Computed values

Rb4SSe in R-3m
functional: HSE06
lattice parameter a: 5.604 Å
unit-cell edge length c: 27.45 Å

Ta2Pd3 in I4/mmm, tungsten-on-tantalum substitution, 1 in every 10 substituted
functional: PBEsol+DMFT
max. long-lived d moment (PM state): 0.031 μ_B
instantaneous d-shell moment (maximum over sites): 0.828 μ_B

Fe11Si5 in Pm-3m, manganese-on-iron substitution (next to 3 Fe and 5 Si), 1 in every 22 substituted
functional: r2SCAN
mean density of states in a window of roughly ±0.4 eV centred on EF: 0.678 states/eV per atom
spin polarization P close to the Fermi level: -5.97 %
total magnetization of the cell: 32.46 μ_B
largest local spin magnetic moment μ_spin: 2.777 μ_B

SnC (tin carbide) in R-3m, lithium-on-tin substitution, 1 in every 14 substituted
functional: r2SCAN
lattice parameter a: 3.530 Å
unit-cell edge length c: 18.48 Å
⟨dNN⟩ (dopant site, 3-fold coordination): 2.252 Å
ΔV_atom/V_atom: -0.387 %

CsKIn2Pb2 in P4mm, neutral interstitial cesium, 24-atom host supercell, chemical potentials taken from the elemental phases
functional: LDA
remark: doubtful: it includes the strain energy of another functional's geometry
formation energy: 0.13 eV

hexagonal niobium disilicide, scandium-on-niobium substitution, x_Sc = 11.1%
functional: SCAN
mean density of states in a window of roughly ±0.4 eV centred on EF: 0.278 states/eV per atom

Y5Ge3 in P6_3/mcm, antimony-on-germanium substitution, 1 in every 12 substituted
functional: PBEsol
mean density of states in a window of roughly ±0.4 eV centred on EF: 0.660 states/eV per atom

Sc3CuO in Cmcm
functional: r2SCAN
mean density of states in a window of roughly ±0.4 eV centred on EF: 0.764 states/eV per atom

Y8Al in I4/mmm, (110) surface, 14.8 Å film
functional: r2SCAN
remark: doubtful: it includes the strain energy of another functional's geometry
surface energy σ: 1.05 J/m2

Mg2ZnSn5O8 in Pmm2, Li substituting for Mg (site 2 of 2), 1 in 4
functional: r2SCAN
remark: doubtful: it includes the strain energy of another functional's geometry
substitutional energy: 1.04 eV

Nb5Mo4Cu(1 1 0) in P4/mmm, 9.1 Å thick
functional: r2SCAN+SOC
mean density of states in a window of roughly ±0.2 eV centred on EF: 0.902 states/eV per atom

MnCoGa in I4mm, (110) surface, 8.3 Å film
functional: HSE06
total magnetic moment per atom: 1.76 μB/atom